Computed values

Within ωB97M-V//r2SCAN+rVV10, the reaction Al(CH3)* + F* + Al(CH3)3(g) → Al(CH3)2* + AlF(CH3)2(g) at a top Al atom (originally bonded to 2 O and 2 F) on amorphous Al2O3 with 7.2 F per nm² (1.11 nm² cell) (remark: not checked against measurements; a state may be metastable; one patch of a glass that a learned potential made; the surface is metastable, as it has a lower form) is found to have a reaction energy of the ligand's uptake of 0.29 eV.